Q: What does one-shot HSE06 on r2SCAN+rVV10 orbitals and geometries give for a free-standing TiO2(100) thin film (rutile, P42/mnm, 6 cation layers) (2×2 cell, with 1 × (3 O replaced by 2 N) on each face per 54 Å² cell) (remark: not checked against measurements; the k-mesh can miss a band edge)?
A: The ionisation energy (face with the higher vacuum level) is 7.80 eV and the ionisation energy (face with the lower vacuum level) is 7.76 eV.

Task: estimate the r2SCAN+rVV10 result for a free-standing (-101) film of 8 cation layers cut from monoclinic (P21/c) Hf0.5Zr0.5O2 (Hf and Zr in alternate planes, with 1 NH3 taken up on each face per 35 Å² cell) (remark: the same calculation in HSE06 missed its lab check; sensitive to the arrangement of H; the k-mesh can miss a band edge).
Answer: ionisation energy (from the bulk band edge, mean of both faces) 5.62 eV

Task: estimate the one-shot HSE06 on r2SCAN+rVV10 orbitals and geometries result for a free-standing (211) film of 5 cation layers cut from antipolar orthorhombic (Pbca) ZrO2 (indexed on a 10.1 × 5.3 × 5.1 Å cell, with 3 HF taken up on each face per 91 Å² cell) (remark: this method missed its lab check; sensitive to the arrangement of H; the k-mesh can miss a band edge).
Answer: ionisation energy (from the bulk band edge, mean of both faces) 7.92 eV

Q: What does one-shot HSE06 on r2SCAN+rVV10 orbitals and geometries give for a free-standing (100) film of 6 cation layers cut from cubic (Fm-3m) HfO2 (with 1 H2O taken up on each face per 25 Å² cell) (remark: not checked against measurements; the film left that phase as it relaxed, and what it became depends on the search; sensitive to the arrangement of H; the k-mesh can miss a band edge)?
A: The ionisation energy (mean of both faces) is 7.54 eV, the electron affinity (mean of both faces) is 1.59 eV and the computed band gap (counting any surface states) is 6.0 eV.

Q: What does r2SCAN+rVV10 give for a free-standing (100) slab of polar orthorhombic (Pca21) ZrO2 with 6 cation layers (polar axis c, 1×2 cell, bare, doped with 1 La for Zr and 1 F for O per 51 Å² cell, dopants in the second cation layer) (remark: not checked against measurements; the k-mesh can miss a band edge)?
A: The ionisation energy (face near the dopants) is 8.13 eV, the ionisation energy (far face) is 7.58 eV, the electron affinity (face near the dopants) is 4.12 eV, the electron affinity (far face) is 3.57 eV and the computed band gap (counting any surface states) is 4.0 eV.

Task: estimate the one-shot HSE06 on r2SCAN+rVV10 orbitals and geometries result for a free-standing fluorite (Fm-3m) CeO2(111) slab with 5 cation layers (with 3 HF taken up on each face per 51 Å² cell) (remark: not checked against measurements; sensitive to the arrangement of H; the k-mesh can miss a band edge).
Answer: ionisation energy (mean of both faces) 8.50 eV

Task: estimate the one-shot HSE06 on r2SCAN+rVV10 orbitals and geometries result for an unsupported (101) thin film of I41/amd anatase TiO2 with a thickness of 6 metal-atom layers (2×1 cell, bare, doped with 1 Sr for Ti and 1 O vacancy per 39 Å² cell, dopants in the outermost cation layer) (remark: not checked against measurements; includes a lasting rearrangement of the host; the k-mesh can miss a band edge).
Answer: ionisation energy (face near the dopants) 6.33 eV and ionisation energy (far face) 8.35 eV

Q: What does one-shot HSE06 on r2SCAN+rVV10 orbitals and geometries give for a freestanding AlN thin film with (10-10) orientation and 6 cation layers derived from the wurtzite structure (P63mc) (3×2 cell, bare, doped with 1 La for Al per 92 Å² cell, dopants in the outermost cation layer) (remark: not checked against measurements; the k-mesh can miss a band edge)?
A: The ionisation energy (face near the dopants) is 5.27 eV, the ionisation energy (far face) is 6.37 eV, the electron affinity (face near the dopants) is 1.61 eV, the electron affinity (far face) is 2.71 eV and the computed band gap (counting any surface states) is 3.7 eV.

Q: What does r2SCAN+rVV10 give for a free-standing (110) film of 4 cation layers cut from rutile (P42/mnm) SnO2 (2×1 cell, with 1 × (O replaced by 2 F) on each face per 43 Å² cell) (remark: the same calculation in HSE06 missed its lab check; the k-mesh can miss a band edge)?
A: The ionisation energy (from the bulk band edge, mean of both faces) is 9.12 eV.

Q: What does r2SCAN+rVV10 give for a free-standing (110) film of 10 cation layers cut from zinc blende (F-43m) ZnO (indexed on a 4.5 × 4.5 × 4.5 Å cell, 2×2 cell, with 3 HF taken up on each face per 58 Å² cell) (remark: the same calculation in HSE06 missed its lab check; sensitive to the arrangement of H; the k-mesh can miss a band edge)?
A: The ionisation energy (from the bulk band edge, mean of both faces) is 6.48 eV.

Task: estimate the r2SCAN+rVV10 result for a free-standing (111) slab of polar orthorhombic (Pca21) ZrO2 with 6 cation layers (polar axis c, 1×2 cell, with 2 × (OH⁻ added on the positive face and H⁺ added on the negative face), doped with 2 Y for Zr and 1 O vacancy per 92 Å² cell, dopants in the middle layers) (remark: not checked against measurements; sensitive to the arrangement of H; the k-mesh can miss a band edge).
Answer: ionisation energy (polarization's positive face) 6.15 eV, ionisation energy (polarization's negative face) 6.24 eV, electron affinity (polarization's positive face) 2.07 eV, electron affinity (polarization's negative face) 2.16 eV and computed band gap (counting any surface states) 4.1 eV

Task: estimate the one-shot HSE06 on r2SCAN+rVV10 orbitals and geometries result for an unsupported (101) thin film of I41/amd anatase TiO2 with a thickness of 6 metal-atom layers (2×1 cell, bare, doped with 2 Nd for Ti and 1 O vacancy per 39 Å² cell, dopants in the outermost cation layer) (remark: not checked against measurements; the k-mesh can miss a band edge; 4f levels left out).
Answer: ionisation energy (face near the dopants) 6.63 eV and ionisation energy (far face) 8.39 eV